Computed values

formula & case & functional & remark & smallest principal value of the zero-frequency dielectric tensor & intermediate principal static dielectric constant & ε_static (largest eigenvalue) \\
\hline
BaTiO₃ with the perovskite structure & (110) film at +2% biaxial strain, space group Cm, pseudocubic axes a ≤ b, single domain at 0 K and fixed strain & r²SCAN+rVV10 with PBEsol's Born charges and ε∞ & this method missed its lab check; the cell is polar, so this may be a frozen ferroelectric's response & 20.9 & 41.4 & 41.7 \\